At the HSE06 hybrid DFT level, V2PdN (space group R3m) shows an enthalpy of formation of -0.78 eV atom⁻¹.
According to r2SCAN meta-GGA, HgCd3STe3 (space group R3m) has an enthalpy of formation of -0.50 eV atom⁻¹.
At the r2SCAN meta-GGA level, CaB2S4 (space group Cccm) shows an enthalpy of formation of -1.08 eV atom⁻¹.
According to PET-OMat-S+D3(BJ) (machine-learned potential), diindium trisulfide (space group C2/c) has an enthalpy of formation of -0.60 eV atom⁻¹. In experiments on In2S3 (I41/amd), the formation enthalpy is -355.8 kJ/mol, or -0.7375 eV/atom (298 K).
According to N12, AgKRbP (space group P21/m) has an enthalpy of formation of -0.20 eV atom⁻¹.
At the rSCAN level, AgRbF2 (space group R-3m) (remark: doubtful: it includes the strain energy of another functional's geometry) shows an enthalpy of formation of -1.93 eV atom⁻¹.
At the PET-OMAD-S (machine-learned potential) level, InKCs2Br4 (space group P2/m) shows an enthalpy of formation of -1.56 eV atom⁻¹.
At the SCAN level, GaHf2As3 (space group P-4m2) shows an enthalpy of formation of -0.78 eV atom⁻¹.
At the DFT (PBEsol) level, Cu2LaSiAs (space group I4mm) shows an enthalpy of formation of -0.65 eV atom⁻¹.
At the r2SCAN meta-GGA level, InAlLa2Ba4O2 (space group I4/mmm) shows an enthalpy of formation of -1.31 eV atom⁻¹.
According to RPA@r2SCAN, CoTi5 (space group Cmmm) has an enthalpy of formation of -0.07 eV atom⁻¹.
According to DFT (PBEsol), CuLi2RbSe2 (space group I4mm) has an enthalpy of formation of -0.91 eV atom⁻¹.
At the vdW-DF-C09 level, AlZn2Pt3 (space group Cmmm) shows an enthalpy of formation of -0.78 eV atom⁻¹.
At the SCAN+rVV10 level, RuZrS (space group F-43m) shows an enthalpy of formation of -0.77 eV atom⁻¹.
According to TM, Rh7Co (space group Fm-3m) (remark: not the ground state) has an enthalpy of formation of 0.03 eV atom⁻¹.
At the BLYP level, lithium tetrathioantimonate (space group I-42m) shows an enthalpy of formation of -0.95 eV atom⁻¹.
At the TPSS level, Ta4Rh3 (space group P6/mmm) shows an enthalpy of formation of -0.37 eV atom⁻¹.
According to HSE06+D3(BJ), Sb2N2TeSe (space group P-1) (remark: doubtful: the cell isn't fully relaxed) has an enthalpy of formation of 0.04 eV atom⁻¹.
At the HSE06 hybrid DFT level, TiW3 (space group Pm-3n) (remark: doubtful: it includes the strain energy of another functional's geometry) shows an enthalpy of formation of 0.13 eV atom⁻¹.
At the optB88-vdW level, Cr3TiW2 (space group Amm2) (remark: doubtful: it includes the strain energy of another functional's geometry) shows an enthalpy of formation of 0.01 eV atom⁻¹.
According to PET-MAD-S 1.6 (machine-learned potential), Hg5S2Se2Te (space group Imm2) has an enthalpy of formation of -0.22 eV atom⁻¹.
According to HSE06 hybrid DFT, Ir6Lu2YCa3 (space group Cmmm) has an enthalpy of formation of -0.57 eV atom⁻¹.
At the r2SCAN+rVV10 level, Sn2Zn4Cd3Mg3 (space group I4/mmm) shows an enthalpy of formation of 0.02 eV atom⁻¹.
According to HSE06 hybrid DFT, SnCdSSe (space group R-3m) has an enthalpy of formation of -0.48 eV atom⁻¹.